{"formula": "MgCu2Ga3", "sg": "Immm", "xc": "r2SCAN", "G [GPa]": 36, "modulus of elasticity in tension [GPa]": 96}
{"formula": "MgIrSb", "sg": "F-43m", "xc": "r2SCAN", "G [GPa]": 40, "modulus of elasticity in tension [GPa]": 109}
{"formula": "Pb7Sn8MoTe16", "sg": "Fmm2", "xc": "r²SCAN+rVV10", "G [GPa]": 22, "modulus of elasticity in tension [GPa]": 55}
{"formula": "Ti6GaC", "sg": "R-3", "xc": "r2SCAN", "G [GPa]": 61, "modulus of elasticity in tension [GPa]": 158}
{"formula": "NaY(SO4)2", "sg": "C2/m", "xc": "r²SCAN+rVV10", "G [GPa]": 23, "modulus of elasticity in tension [GPa]": 56}
{"formula": "NaTaSe2", "sg": "P6_3/mmc", "xc": "r²SCAN+rVV10", "G [GPa]": 49, "modulus of elasticity in tension [GPa]": 121}
{"formula": "1T-PtSe2", "sg": "P-3m1", "xc": "r²SCAN+D4", "G [GPa]": 28, "modulus of elasticity in tension [GPa]": 69}
{"formula": "V5Au", "sg": "Cmmm", "xc": "r2SCAN", "G [GPa]": 72, "modulus of elasticity in tension [GPa]": 187}